DFT-r2SCAN run on amorphous InGaZnO4 with a low mass density of 5.24 g cm⁻³, O atom (bonded to 1 In, 1 Ga and 1 Zn at 1.81 to 2.10 Å), non-defective cell, melt-quench realization 1 (remark: such values missed their lab check; a learned potential made the glass) finished: ¹⁷O quadrupolar coupling constant C_Q = 5.23 MHz, electric field gradient asymmetry parameter = 0.30